Computed values

Q: What does PW91 give for a two-dimensional (2D) nanosheet of GeP (strained +2.4% along both in-plane axes)?
A: The ionisation energy is 5.62 eV.

Task: estimate the PBE0@PBE result for a two-dimensional (2D) nanosheet of GaTe (strained +0.5% along both in-plane axes).
Answer: ionisation energy 5.65 eV

Task: estimate the revTPSS result for a two-dimensional (2D) nanosheet of WMoS$_2$Se$_2$.
Answer: ionisation energy 5.54 eV

Task: estimate the rSCAN result for a sheet of Pt3SeS5 (+2.25% biaxial strain in its plane) (remark: doubtful).
Answer: ionisation energy 6.67 eV

Task: estimate the DFT (r2SCAN) result for a two-dimensional (2D) nanosheet of In$_3$GaSe$_3$S (remark: doubtful).
Answer: ionisation energy 6.25 eV

Q: What does DFT (r2SCAN) give for a sheet of In2Ga2SSe3 (+2.4% biaxial strain in its plane) (remark: doubtful)?
A: The ionisation energy is 6.24 eV.

Task: estimate the DFT-LDA result for a sheet of InSbSTe2 (on the lattice of BiSbSTe2) (remark: doubtful).
Answer: ionisation energy 5.95 eV

Task: estimate the DFT (PBE) result for a two-dimensional (2D) nanosheet of SnGeSe$_2$ (ε$_{xx}$ = +2%, other strain components zero, x ∥ shortest lattice vector) (remark: doubtful: the k-points may have missed a band edge, or a crossing of bands).
Answer: ionisation energy 4.94 eV

Q: What does PBE0@PBE give for a two-dimensional (2D) nanosheet of Hf$_3$ZrSe$_8$ (strained +2.25% along both in-plane axes)?
A: The ionisation energy is 6.62 eV.

Task: estimate the PBE+D3(BJ) result for a two-dimensional (2D) nanosheet of Sb$_8$Se$_6$Te$_5$S (strained +3% along both in-plane axes) (remark: doubtful).
Answer: ionisation energy 4.64 eV

Task: estimate the rSCAN result for a sheet of Bi3SbTe6.
Answer: ionisation energy 5.42 eV

Q: What does hybrid DFT (HSE06) give for a two-dimensional (2D) nanosheet of InBiPBr (strained +4% along both in-plane axes) (remark: doubtful)?
A: The ionisation energy is 5.04 eV.

Q: What does DFT (PBEsol) give for a two-dimensional (2D) nanosheet of Sn$_2$GeCdO$_4$ (remark: doubtful)?
A: The ionisation energy is 4.51 eV.

Q: What does hybrid DFT (HSE06) give for a two-dimensional (2D) nanosheet of ScAsSe$_2$Te (fixed ScSbSe$_2$Te cell) (remark: doubtful: the step to a band edge, which was taken from another method's bands, may not hold here)?
A: The ionisation energy is 6.85 eV.

Task: estimate the DFT (PBE) result for a two-dimensional (2D) nanosheet of GeS (remark: doubtful: it relaxed to a cell whose proportions differ from the given one's by over 8%).
Answer: ionisation energy 5.09 eV

Q: What does DFT (PBE) give for a two-dimensional (2D) nanosheet of SnI$_2$?
A: The ionisation energy is 6.01 eV.

Task: estimate the DFT (r2SCAN) result for a two-dimensional (2D) nanosheet of PbO (uniaxially strained in-plane by -2.4%, normal to a shortest lattice vector).
Answer: ionisation energy 5.03 eV

Task: estimate the LDA+SOC result for a two-dimensional (2D) nanosheet of WMoTe$_4$ (strained -2.4% along both in-plane axes).
Answer: ionisation energy 4.79 eV

Task: estimate the WC result for a two-dimensional (2D) nanosheet of In$_2$GaSe$_3$.
Answer: ionisation energy 5.65 eV

Q: What does HSE06@PBE give for a two-dimensional (2D) nanosheet of MoSe$_2$?
A: The ionisation energy is 5.42 eV.

Task: estimate the DFT (PBEsol) result for a two-dimensional (2D) nanosheet of GaSe (strained -1% along both in-plane axes).
Answer: ionisation energy 5.91 eV

Task: estimate the HSEsol result for a two-dimensional (2D) nanosheet of TiPt$_2$Se$_3$S$_3$ (fixed SnPt$_2$Se$_3$S$_3$ cell) (remark: doubtful).
Answer: ionisation energy 5.51 eV

Task: estimate the DFT (PBEsol) result for a sheet of H4MgCdO4.
Answer: ionisation energy 4.09 eV

Task: estimate the DFT (PBE) result for a two-dimensional (2D) nanosheet of AsTeCl.
Answer: ionisation energy 5.90 eV

Task: estimate the WC result for a two-dimensional (2D) nanosheet of MnCl$_2$ (fixed MgCl$_2$ cell).
Answer: ionisation energy 6.16 eV

Q: What does DFT (PBE) give for a two-dimensional (2D) nanosheet of PbSnO$_2$ (uniaxially strained in-plane by +1%, normal to a shortest lattice vector)?
A: The ionisation energy is 4.63 eV.

Task: estimate the BLYP result for a two-dimensional (2D) nanosheet of Mo$_2$S$_3$Se (strained -2.4% along both in-plane axes) (remark: doubtful).
Answer: ionisation energy 5.67 eV

Task: estimate the HSE06@PBE result for a two-dimensional (2D) nanosheet of Bi$_2$S$_3$ (uniaxial ε = +6% along the shortest lattice translation).
Answer: ionisation energy 6.81 eV

Task: estimate the DFT (r2SCAN) result for a sheet of ZrSeTe (remark: doubtful).
Answer: ionisation energy 5.94 eV

Task: estimate the DFT (PBEsol) result for a sheet of AlSe (+1.5% uniaxial strain along a shortest lattice vector).
Answer: ionisation energy 5.12 eV

Task: estimate the HSE06@PBE result for a two-dimensional (2D) nanosheet of HfZr$_2$S$_6$ (uniaxially strained in-plane by +0.75%, normal to a shortest lattice vector).
Answer: ionisation energy 6.91 eV

Task: estimate the hybrid DFT (HSE06) result for a sheet of Sn2SSe.
Answer: ionisation energy 4.40 eV